DFT results

Compound & Space group & Case & Method & Remark & Result \\
\hline
Au3AgIn & P3m1 & +2% biaxial strain in the (0001) plane & DFT (PBE) & - & density of states within about 0.2 eV of the Fermi level 0.310 states/eV per atom \\
C$_2$Si$_2$SnTi & Imm2, No. 44 & - & r2SCAN meta-GGA & - & density of states within about 0.2 eV of the Fermi level 0.365 states/eV per atom; spin polarisation near the Fermi level -43.62 %; largest spin moment on one atom 0.949 μB \\
Ta3W3N4 & P4mm & - & LAK & - & density of states within about 0.2 eV of the Fermi level 0.250 states/eV per atom \\
Ta2Nb2WC5 & R-3m & -1% biaxial strain in the (0001) plane & DFT (PBE) & doubtful: the k-mesh, or the interpolation on it, may be too coarse & density of states within about 0.2 eV of the Fermi level 0.356 states/eV per atom \\